Computed values

## anatase-type TiO2 containing 1 interstitial Li and 1 Ti-site Y for every 8 formula units, most stable arrangement identified, P1 cell fully relaxed at 0 GPa
DD-PBE0 on r2SCAN+rVV10 geometries results
remark: not checked against measurements; functionals give different space groups
calculated band gap: 3.3 eV

## a (100) superlattice of rutile TiO2 and HfO2, 1 and 1 cation planes in turn, stress-free, space group Cmm2
G0W0@PBEsol on r2SCAN+rVV10 geometries results
remark: not checked against measurements
calculated band gap: 4.7 eV

## rock salt-type AlN:Gd (16.7% of cations), stress-free, Al40Gd8N48 SQS supercell, one configuration
HSE06 on r2SCAN+rVV10 geometries results
remark: this method missed its lab check; 4f levels left out
calculated band gap (counting any defect levels): 3.1 eV

## 6.25 cat.% La-doped tetragonal Hf0.5Zr0.5O2 (P42/nmc) with 1.56% compensating plus 3.12% uncompensated vacancies on the O sites, stress-free, Hf15Zr15La2O61 SQS supercell, one configuration
HSE06 results
remark: not checked against measurements; the tetragonal cell is distorted, and is tetragonal only on average
calculated band gap (counting any defect levels): 2.1 eV

## Zn/Ta co-doped zinc-blende AlN (33.3% Zn and 16.7% Ta, as fractions of cation sites), stress-free, Al24Zn16Ta8N48 SQS supercell, one configuration
LDA results
remark: the same calculation in HSE06 missed its lab check
calculated band gap (counting any defect levels): 0.5 eV

## wurtzite GaN with oxygen substituted on 6.25% of anion sites and a compensating cation-vacancy concentration of 2.08% of cation sites, no external stress, supercell composition Ga47N45O3
HSE06 results
remark: this method missed its lab check
calculated band gap (counting any defect levels): 2.7 eV

## (110)-oriented SrTiO3/LaAlO3 perovskite superlattice, 2/2 cation-plane stacking, zero stress, P2/m symmetry
DD-PBE0 on r2SCAN+rVV10 geometries results
remark: not checked against measurements
calculated band gap: 4.1 eV

## wurtzite AlN with Mg on 16.7% of the cation sites and Ta on 8.33% of the cation sites, (0001) film at +2% biaxial strain, one quasi-random Al36Mg8Ta4N48 cell
HSE06 on r2SCAN+rVV10 geometries results
remark: this method missed its lab check
calculated band gap (counting any defect levels): 3.3 eV

## orthorhombic Pca2_1 Hf0.5Zr0.5O2 with Y and Sc on 6.25% and 6.25% of the cation sites and compensating V_O on 3.12% of the O sites, fully relaxed at zero stress, one Hf14Zr14Y2Sc2O62 special quasirandom structure, uniform switching path that exchanges the polar and spacer layers
HSE06 on r2SCAN+rVV10 geometries results
remark: the polar phase is strongly distorted
calculated band gap (at the transition state): 5.2 eV

## polar orthorhombic (Pca21) HfO2 with Ce on 6.25% of the cation sites, (001) film at +2% biaxial strain, one quasi-random Hf30Ce2O64 cell
PBEsol results
remark: not checked against measurements
calculated band gap (counting any defect levels): 2.0 eV

## HfO2 (polar orthorhombic Pca2₁) doped with Y on 6.25% of the cation sublattice and charge-balanced by vacancies on 1.56% of O sites, (111) growth plane, -2% biaxial strain, disorder represented by a single quasi-random Hf30Y2O63 supercell
PBEsol results
remark: not checked against measurements
calculated band gap (counting any defect levels): 3.4 eV

## Ga-substituted wurtzite Al0.67Sc0.33N (16.7% cation-site substitution), (0001) growth plane, -1% biaxial strain, disorder represented by a single quasi-random Al24Sc16Ga8N48 supercell
HSE06 on r2SCAN+rVV10 geometries results
remark: this method missed its lab check
calculated band gap (counting any defect levels): 4.8 eV

## ZrO2 (polar orthorhombic Pca2₁) doped with Fe on 12.5% of the cation sublattice and charge-balanced by vacancies on 3.12% of O sites, stress-free, Zr28Fe4O62 SQS supercell, one configuration
HSE06 on r2SCAN+rVV10 geometries results
remark: not checked against measurements
calculated band gap (counting any defect levels): 3.6 eV

## B-doped layered hexagonal AlN (4.17% of cation sites, layers held flat), epitaxial constraint: wurtzite-phase (0001), biaxial strain -1%, single quasirandom configuration, Al46B2N48
HSE06 on r2SCAN+rVV10 geometries results
remark: this method missed its lab check
calculated band gap (counting any defect levels): 4.9 eV

## Er-substituted wurtzite GaN (50% cation-site substitution), zero stress, single Ga24Er24N48 SQS, lowest-energy unconstrained switching path found, 48 f.u. reversed
HSE06 on r2SCAN+rVV10 geometries results
remark: the saddle is unconfirmed; 4f levels left out
calculated band gap (at the transition state): 2.5 eV

## Sc-doped layered hexagonal GaN (16.7% of cation sites, layers held flat), epitaxial constraint: wurtzite-phase (0001), biaxial strain -3%, single quasirandom configuration, Ga40Sc8N48
PBEsol results
remark: the same calculation in HSE06 missed its lab check
calculated band gap (counting any defect levels): 1.6 eV

## orthorhombic antipolar HfO2 (space group No. 61, Pbca) containing dysprosium on 6.25% of its cation sites and charge-balancing oxygen vacancies on 1.56% of its O sites, stress-free, Hf30Dy2O63 SQS supercell, one configuration
HSE06 on r2SCAN+rVV10 geometries results
remark: not checked against measurements; 4f levels left out
calculated band gap (counting any defect levels): 5.5 eV

## HfO2 (polar orthorhombic, No. 29) doped with V on 3.12% of cation sites and N on 1.56% of anion sites, zero stress, one Hf31VO63N SQS supercell, coherent switching, oxygen moving across the cation planes, Pbcm pathway
HSE06 on r2SCAN+rVV10 geometries results
calculated band gap (at the transition state): 3.8 eV

## (111)-oriented SrTiO3/SrSnO3 perovskite superlattice, 1/1 cation-plane stacking, zero stress, P21/c symmetry
LDA results
remark: not checked against measurements
calculated band gap: 3.3 eV

## wurtzite AlN co-doped with Zn (16.7% of cation sites) and Si (16.7% of cation sites), (0001) growth plane, -3% biaxial strain, disorder represented by a single quasi-random Al32Zn8Si8N48 supercell
HSE06 on r2SCAN+rVV10 geometries results
remark: this method missed its lab check
calculated band gap (counting any defect levels): 4.0 eV

## wurtzite AlN with Be on 4.17% of the cation sites and Hf on 4.17% of the cation sites, stress-free, one quasi-random Al44Be2Hf2N48 cell
HSE06 on r2SCAN+rVV10 geometries results
remark: this method missed its lab check
calculated band gap (counting any defect levels): 5.3 eV

## zinc blende AlN with Zn on 6.25% of the cation sites and W on 2.08% of the cation sites, stress-free, one quasi-random Al44Zn3WN48 cell
LDA results
remark: the same calculation in HSE06 missed its lab check
calculated band gap (counting any defect levels): 1.9 eV

## perovskite SrHfO3 with 2 interstitial H and 1 Sr vacancy in 8 formula units, lowest arrangement found, stress-free, space group Pm
HSE06 on r2SCAN+rVV10 geometries results
remark: not checked against measurements
calculated band gap: 5.5 eV

## charge-compensated B-doped tetragonal ZrO2 (P42/nmc) with B on 6.25% of cation sites and vacancies on 1.56% of O sites, stress-free, Zr30B2O63 SQS supercell, one configuration
r2SCAN+rVV10 results
remark: not checked against measurements; the tetragonal cell is distorted, and is tetragonal only on average
calculated band gap (counting any defect levels): 4.2 eV

## 180° domain boundary on (21-30) in wurtzite AlN, IDB* with kinks 2.5 u.c. apart, migration step = shift of the existing kinks, +1% biaxial strain ⊥ c
r2SCAN+rVV10 results
remark: not checked against measurements; small changes of the gap are unreliable
calculated band gap (of a single domain, on the supercell's k-mesh): 4.7 eV
calculated band gap (with the walls, on the supercell's k-mesh): 4.6 eV
valence band edge relative to a single domain's: 0.09 eV
conduction band edge relative to a single domain's: -0.03 eV

## orthorhombic antipolar HfO2 (space group No. 61, Pbca) containing calcium on 3.12% of its cation sites and charge-balancing oxygen vacancies on 1.56% of its O sites, on a (001) polar-phase template at -2% epitaxial strain, in its own energetically favored orientation, one Hf31CaO63 quasirandom configuration
r2SCAN results
remark: not checked against measurements
calculated band gap (counting any defect levels): 4.5 eV

## rutile TiO2 with 2 Ti replaced by Al and 2 by Ta in a supercell of 8 formula units, lowest arrangement found, stress-free, space group Imma
r2SCAN+rVV10 results
remark: not checked against measurements
calculated band gap: 2.5 eV

## Ca-substituted perovskite SrTiO3 (4 Ca on Sr sites per 8 formula units), one quasi-random cell, (110) film at -2% biaxial strain, space group Pm
DD-PBE0 on r2SCAN+rVV10 geometries results
remark: not checked against measurements; for one orientation of the dopants
calculated band gap: 3.7 eV

## antiparallel bilayer of CdI2-type CaCl2 on InSe in AbbA BaC stacking, stacking sequence read from the bottom up, capital letters denote anions, lattice-matched by strain
optB86b-vdW results
remark: not checked against measurements
calculated band gap: 1.6 eV

## ZrO2 (polar orthorhombic Pca2₁) doped with Sc on 6.25% of the cation sublattice and charge-balanced by vacancies on 1.56% of O sites, ε = -1% (biaxial), (111) film, Zr30Sc2O63 SQS supercell, uniform P reversal, oxygen moving across the cation planes via a Pbcm structure
HSE06 on r2SCAN+rVV10 geometries results
calculated band gap (at the transition state): 4.7 eV

## monoclinic P21/c Hf0.5Zr0.5O2 with 18.8% cation-site Sc doping and 4.69% of O sites vacant for charge compensation, stress-free, Hf13Zr13Sc6O61 SQS supercell, one configuration
HSE06 results
remark: not checked against measurements
calculated band gap (counting any defect levels): 5.1 eV

## wurtzite AlN with Y on 4.17% of the cation sites, stress-free, one quasi-random Al46Y2N48 cell
r2SCAN results
remark: the same calculation in HSE06 missed its lab check
calculated band gap (counting any defect levels): 4.6 eV